harmonic transition-state theory on RPBE//rev-vdW-DF2 run on reaction Ir(MeCp)(cod)* → Ir(MeCp)* + cod* on Ir(211) precovered with 7.7 O per nm², 1.82 nm² cell, cod: 1,5-cyclooctadiene (remark: an adsorbed state may be short-lived; DFT didn't follow the whole path; may be too fast, as any rise to the separated fragments isn't counted) finished: log10 of the forward rate constant in s⁻¹ (200 °C) = 3.0, log10 of the forward rate constant in s⁻¹ (300 °C) = 4.8, log10 of the forward rate constant in s⁻¹ (400 °C) = 6.1